At the r2SCAN level, trigonal SrCaZn₂Ga₂ in No. 164 shows a spectral width of the indefinite-permittivity range of 0.00 eV and a mean interband ε″ (800–2500 nm) of 24.

At the r2SCAN level, orthorhombic Mg₂In₅Ga in No. 63 shows a spectral width of the indefinite-permittivity range of 0.00 eV and a mean interband ε″ (800–2500 nm) of 92.